roquesite (CuInS2), (110) slab, 7.9 Å thin film by PBE+U (remark: doubtful: it includes the strain energy of another functional's geometry) => surface energy 0.41 J/m²
ordered Cs0.5Rb0.5GaS2 [C2, #5], (100) slab, 17.7 Å thin film by PBE+D4 => calculated smallest direct gap 2.476 eV